First-principles data

initially bare Pd(111), after adsorbing 1.3 Cl per nm², 0.79 nm² cell by r²SCAN+rVV10 (remark: from a provisional projection; its electronic state is in doubt; r2SCAN+rVV10's magnetism here may be an artefact) → ICOHP_avg(Cl–Pd) for fcc-hollow Cl adatoms each bound to 3 Pd -1.62 eV, average ICOBI(Cl–Pd) (added Cl at fcc site, bound to 3 Pd) 0.24